First-principles data

Task: estimate the optB88-vdW result for HfSiC2 [#25] (remark: doubtful: it includes the strain energy of another functional's geometry).
Answer: E_form 0.38 eV/atom